First-principles data

We ran SevenNet-l3i5 (machine-learned potential) on CdAu₅ in P-62m and found that its E_form is -0.10 eV per atom.

We ran N12 on In8Al2P8BiSb in Pm (remark: doubtful: it includes the strain energy of another functional's geometry) and found that its E_form is -0.12 eV per atom.

We ran rVV10 on ordered Hf₀.₅Ti₀.₅Te₂ in P2/m and found that its E_form is -0.70 eV per atom.

We ran PBEsol on Pb₂Co in Fddd and found that its E_form is 0.27 eV per atom.

We ran PET-OMAD-S (machine-learned potential) on Zr4VN5 in R-3m and found that its E_form is -1.77 eV per atom.

We ran MACE-MPA-0 (machine-learned potential) on Zn₃NaRbO₄ in Cm and found that its E_form is -1.51 eV per atom.

When PdNbSi in Imma is calculated with MACE-MPA-0 (machine-learned potential), the E_form is -0.51 eV per atom.

We ran PBEsol on YBa₄SbS₈ in Cmmm and found that its E_form is -1.61 eV per atom.

When In₂RhHf₆ in P-62m is calculated with SevenNet-0 (machine-learned potential), the E_form is -0.32 eV per atom.

When CuCoAlIr in P3m1 is calculated with PBEsol, the E_form is -0.07 eV per atom.

We ran PBEsol on ordered Sn₀.₂₅Ge₀.₇₅S in R-3m and found that its E_form is -0.31 eV per atom.

When Ga₂Rh₄CrAl in P4/mmm is calculated with HSE06, the E_form is -0.90 eV per atom.

When Sn₂PbSrK₂O₇ in P3 is calculated with WC (remark: doubtful: it includes the strain energy of another functional's geometry), the E_form is -1.64 eV per atom.

We ran PET-OMat-S (machine-learned potential) on Bi₅InHg₂ in Cm (remark: doubtful: it relaxed to a cell whose proportions differ from the given one's by over 8%) and found that its E_form is 0.09 eV per atom.

When BiCa₅PO₂ in Cm is calculated with PBEsol, the E_form is -1.83 eV per atom.

When Ti6CO2 in P-31m is calculated with r²SCAN+rVV10, the E_form is -1.60 eV per atom.

We ran r²SCAN+rVV10 on ordered Sr₀.₅Ca₀.₅NbO₃ in I-42m (remark: doubtful: it includes the strain energy of another functional's geometry) and found that its E_form is -3.16 eV per atom.

We ran rSCAN on Rh₂YP₂ in P4/nmm (remark: doubtful: it includes the strain energy of another functional's geometry) and found that its E_form is -1.16 eV per atom.

We ran PBEsol on HfFeH in Pmma and found that its E_form is -0.38 eV per atom.

We ran PBEsol on AgLiK₂Br₂Cl₂ in Pmm2 and found that its E_form is -1.48 eV per atom.

When C₁₄H₁₂N₂S₄ in P-1 is calculated with N12 (remark: doubtful: it includes the strain energy of another functional's geometry), the E_form is 0.00 eV per atom.

When diiron nitride in P-31m is calculated with PBEsol (remark: doubtful), the E_form is -0.20 eV per atom. In experiments on Fe2N (ζ orthorhombic, Pbcn), the formation enthalpy is -0.9 kcal/mol, or -0.013 eV/atom.

We ran RPA@PBEsol on Rh₅Ca in P6/mmm (remark: doubtful: it includes the strain energy of another functional's geometry) and found that its E_form is 0.01 eV per atom.

When NaSbTe₂ in R3m is calculated with r2SCAN, the E_form is -0.52 eV per atom.

When Sc₃InN₃Sb in P3m1 is calculated with rev-vdW-DF2, the E_form is -1.23 eV per atom.

When Ti2Nb2Ge3 in R-3m is calculated with OFR2, the E_form is -0.27 eV per atom.

When ordered Mg₀.₁Cd₀.₃Zn₀.₆S in Pm is calculated with HSE06, the E_form is -0.92 eV per atom.

When Sn3Ge12Pb in P3m1 is calculated with PBEsol+D3(BJ) (remark: doubtful: it includes the strain energy of another functional's geometry), the E_form is 0.11 eV per atom.

When C₄H₁₂Br₄FeP in F-43m is calculated with rVV10, the E_form is -0.43 eV per atom.

We ran PBEsol on Al₃Ga₄N₂As₅ in Imm2 and found that its E_form is -0.27 eV per atom.

When half-Heusler IrNbGe in F-43m is calculated with PBEsol, the E_form is -0.61 eV per atom.

When NiMo₂Ta in R-3m is calculated with optB88-vdW (remark: doubtful: it includes the strain energy of another functional's geometry), the E_form is 0.26 eV per atom.